Computed values

Within CCSD(T)//ωB97X-D3(BJ), the electron-attachment-induced fragmentation of vapor-phase MoCl(NH₂) into Mo(NH₂)⁻ and neutral Cl (remark: not checked against measurements) is found to have a thermochemical threshold at 0 K of 3.78 eV.
the Mo–La pair (neutral atoms, isolated) (lowest state identified, negative values mean the lanthanum end is negative) was studied in scalar-relativistic r2SCAN, where its dipole moment at a separation of 1.4 Å equals 1.05 D, its dipole moment at a separation of 1.5 Å equals 1.20 D, its dipole moment at a separation of 1.6 Å equals 1.39 D, its dipole moment at a separation of 1.8 Å equals 1.99 D, its dipole moment at a separation of 2 Å equals 4.04 D and its dipole moment at a separation of 2.2 Å equals 4.26 D.
Within ωB97M-V//ωB97X-D3(BJ), gaseous RuI2(CO)4 (name: tetracarbonyldiiodoruthenium) is found to have a proportion of I 5p character in the vertically ionised molecular orbital of 96 % and a √⟨r²⟩ of the orbital emptied upon vertical ionization of 2.1 Å.
The nearest metal to an H on metal at an O vacancy holding two H (charge +2) in amorphous 1:3:6 indium-gallium-zinc oxide was studied in r2SCAN ΔSCF (remark: not checked against measurements; a learned potential made the glass; some sites aren't minima in HSE06; some sites include a lasting rearrangement of the glass), where its Ga 2p XPS BE shift variability between sites where the probed atom is Ga (1 SD, n = 4) equals 0.22 eV.
the gas-phase reaction cyclo[CH2CH2CH2CH2CH2] → cyclo[CH2CH2CH2CHCH] + H2 was studied in transition-state theory on ωB97M(2)//PBE0-D3(BJ) with Lindemann falloff (remark: the same calculation in ωB97M-V missed its lab check on main-group rates), where its log10(k_uni/s⁻¹) at 300 °C, 100 Pa N₂ buffer gas equals -30.5.
Within HSE06 on r2SCAN geometries, an In atom (bonded to 5 O; 3.59 Å from the defect) at interstitial H (charge -1; as H on metal; nearest metals In at 1.7 Å, Zn at 2.4 Å, Zn at 2.4 Å, Zn at 2.5 Å and In at 2.8 Å) in amorphous In-Ga-Zn oxide (In:Ga:Zn = 3:1:2) (remark: such values missed their lab check, which had only other elements; a learned potential made the glass; usually not the lowest form at this charge) is found to have a quadrupole coupling constant C_Q of ¹¹⁵In of -263 MHz.
Within RPBE//rev-vdW-DF2, cyclo-CH₂CH₂CH₂CHCH₂CH₂CHCH_ads at the Ru(0001) surface (remark: the same calculation in rev-vdW-DF2 missed its lab check) is found to have a formation energy relative to CH₄(g) and H₂(g) of 8.88 eV.
the gas-phase ion-pair formation e⁻ + InH2(NMe3) → InH(NMe3)⁺ + H⁻ + e⁻ was studied in CCSD(T)//ωB97X-D3(BJ) (remark: not checked against measurements), where its thermochemical threshold at 0 K equals 7.65 eV.